First-principles data

TiPdGe (space group P-62m) | HSE06 | density of states within about 0.4 eV of the Fermi level: 0.343 states/eV per atom
MnCoB2(010) (space group Pmc21, #26), 11.9 Å film | PBEsol | surface energy: 3.5 J/m²